Calculated properties

A neutral lanthanum self-interstitial in monoclinic SrLa3Al8 in Cm (36-atom cell, μ_i = μ_i(pure element)) was studied in DFT (PBEsol), where its formation enthalpy equals 5.05 eV.
Within r2SCAN meta-GGA, a neutral zinc-on-nickel antisite (site 2 of 2) in hexagonal Ni6ZnSn in P-6m2 (24-atom cell, μ_i = μ_i(pure element)) is found to have a formation enthalpy of -0.18 eV.